Computed values

According to r2SCAN+rVV10 and r2SCAN, AgCd2InS4 (I-42m) (remark: signs depend on the cell's orientation) has an e14 of -0.35 C/m2 and an e36 of -0.33 C/m2.